At the r²SCAN level, CuCo2IrTe6 (space group P-31m, no. 162) shows a net magnetic moment of 0.0 μB/atom.

According to HSE, KCuO (space group I4/mmm) has a net magnetic moment of 0.0 μB/atom.

At the r²SCAN level, Mo2AlC (space group P-6m2, no. 187) shows a net magnetic moment of 0.0 μB/atom.

At the r²SCAN level, ordered Sc2Se2.5S0.5 (space group C2/m, no. 12) shows a net magnetic moment of 0.0 μB/atom.

At the rev-vdW-DF2 level, Sr4Sm4Ga3AlO16 (space group P-1) (remark: 4f moments left out) shows a net magnetic moment of 0.0 μB/atom.

According to r²SCAN, RbHf8Nb3N12 (space group P-6m2, no. 187) has a net magnetic moment of 0.0 μB/atom.

At the r²SCAN level, ordered Sc0.2Ga0.8N (space group R3m, no. 160) shows a net magnetic moment of 0.0 μB/atom.

At the SCAN level, rock-salt LaO shows a net magnetic moment of 0.0 μB/atom.

At the r²SCAN level, Sr23HgSi8O40 (space group P2, no. 3) shows a net magnetic moment of 0.0 μB/atom.

According to r2SCAN+rVV10, Rb2Li4VSbS8 (space group P-42m) has a net magnetic moment of 0.0 μB/atom.

According to r2SCAN+rVV10, Hg4Zn3BeSe8 (space group P1) has a net magnetic moment of 0.0 μB/atom.

At the r2SCAN+rVV10 level, CuHgInTe3 (space group Cm, no. 8) shows a net magnetic moment of 0.0 μB/atom.

According to r2SCAN+rVV10, HfSb (space group P6_3/mmc, no. 194) has a net magnetic moment of 0.0 μB/atom.

According to r²SCAN, Sc4C2SbHF (space group P6_3mc, no. 186) has a net magnetic moment of 0.0 μB/atom.

At the r²SCAN level, Pd6BiAs2 (space group P-62m, no. 189) shows a net magnetic moment of 0.0 μB/atom.

According to r2SCAN+rVV10, Be3CdPo4 (space group I-42m, no. 121) has a net magnetic moment of 0.0 μB/atom.